Within r²SCAN+U, monoclinic BaMn2O(PO4)2 (space group C2) (temperature: 300 K) is found to have a lattice component of thermal conductivity (κ_l) of 2.7 W/(m K), an isotopically pure lattice thermal conductivity of 2.7 W/(m K), a lattice thermal conductivity at a crystallite size of 100 nm of 2.2 W/(m K), a lattice thermal diffusivity α_L of 1.3 mm²/s, a ρc_v of 2.12 MJ/(m³ K) and a specific-heat-weighted anharmonic phonon linewidth in percent of frequency of 2.3.
Within r²SCAN+SOC, electrons in Cd2OTe (space group I-42d) (remark: The undoped crystal's own electrons and holes change the coefficient by 10 μV/K or more up to 10¹⁸ per cm³ at 300 K, up to 10¹⁹ at 600 K and up to 10¹⁹ at 900 K, and the second set's often at heavier doping and lower temperature too. Those values hang on the gap, and on giving electrons and holes the same relaxation time. r2SCAN usually makes a gap too narrow. HSE06 gives these bands a gap of 0.41 eV) is found to have a thermopower S with 1e+18 carriers/cm³ at 600 K of -70 uV/K and a thermopower S with 1e+19 carriers/cm³ at 600 K of -76 uV/K.